Calculated properties

PBE0-D3(BJ)//ωB97X-D3(BJ) run on reaction TaCl4(NSi2H6)(g) + e⁻ → TaCl3(NSi2H6)⁺(g) + Cl⁻(g) + e⁻ (remark: not checked against measurements) finished: 0 K thermochemical limit for the reaction = 6.73 eV
RPBE run on Cu(100) substrate with a pseudomorphic Pd coating (remark: the same calculation in r2SCAN+rVV10 missed its lab check on wetting; this method wrongly makes the bulk metal magnetic) finished: layer 1 addition energy per atom, relative to the equilibrium bulk metal (negative: wets) = -0.09 eV, layer 2 addition energy per atom, relative to the equilibrium bulk metal = 0.14 eV, layer 3 addition energy per atom, relative to the equilibrium bulk metal = 0.11 eV, change in surface energy on adding the first monolayer, relative to the bulk metal = -0.21 J m⁻²
r²SCAN run on amorphous indium gallium zinc oxide with an atomic ratio of In:Ga:Zn = 4:1:1, Zn atom (bonded to 4 O; 3.20 Å from the defect) at interstitial H (charge -1; as a hydroxyl; nearest metals Zn at 2.2 Å, In at 2.4 Å, In at 2.6 Å, Ga at 2.7 Å and Zn at 3.2 Å) (remark: such values missed their lab check; a learned potential made the glass; the structure isn't a minimum in HSE06; metals trap two of the electrons, and in HSE06 such forms are almost never as stable as charge +1; includes a lasting rearrangement of the glass) finished: ⁶⁷Zn NMR quadrupolar coupling parameter C_Q = 26.6 MHz, asymmetry η_Q of the quadrupole coupling tensor = 0.43
rev-vdW-DF2 run on O diffusion toward the bulk at the tetragonal WSi2(112) surface with Si termination, most weakly bound atom of a 4.8 atoms/nm² O adlayer (4 per cell), the rest remaining adsorbed, from its most stable subsurface site within 2.15 Å of the surface to its most stable site at a depth of 2.15–4.3 Å (remark: not checked against measurements; a lower route may have been missed) finished: pre-exponential factor k_0 of the rate coefficient at 300 °C = 6.7e+12 s⁻¹
HSE06 run on HfZrO4 (P21), Cr on Hf's site, an ordered alloy finished: shortest Cr–O bond length, q = -1 = 1.95 Å, chromium displacement from the lattice site in the -1 charge state = 0.29 Å, shortest Cr–O bond length, q = -2 = 2.03 Å, chromium displacement from the lattice site in the -2 charge state = 0.20 Å
rev-vdW-DF2 run on CH3 adsorbed on bare CoSi2(111), ending in a Si-Co-Si trilayer, coverage 0.91 per nm², intact (remark: not checked against measurements) finished: electronic adsorption energy ΔE_ads, exothermic negative = -2.44 eV
B3LYP-D4/C-PCM run on the fourth transition state in the aqueous cleavage of the Ti-O bond of Ti(OH)3-OTi(OH)3 (a cluster model of TiO2) by two HF, 3 further explicit waters, etchant at 1 mol/L, its parts already together, a path on which the metal first binds the new group; at this point: H transfer finished: d(Ti–O) for the bond to the leaving group = 1.962 Å, magnitude of the imaginary frequency ν‡ = 586 cm⁻¹
LAK ΔSCF on r2SCAN geometries run on InGaZnO4 in a low-density amorphous state at 5.24 g/cm³, O atom (neighbours Ga at 1.83 Å (which has 4 O), In at 1.99 Å (4 O), Zn at 2.04 Å (4 O); 2.85 Å from the defect) at an O vacancy (charge 0; the missing O was bonded to 2 In and 1 Zn; nearest metals In at 1.8 Å, Zn at 2.1 Å, In at 2.5 Å, Ga at 3.1 Å and Ga at 3.6 Å) (remark: not checked against measurements; a learned potential made the glass) finished: oxygen 1s core-level binding energy minus its mean value in the film without defects = -0.13 eV